According to MS1, Sn3Ge5Te8 in Cm, monoclinic (remark: doubtful: it includes the strain energy of another functional's geometry) has an enthalpy of mixing ΔH_mix from the Pnma end members SnTe and GeTe of 48.53 meV atom⁻¹.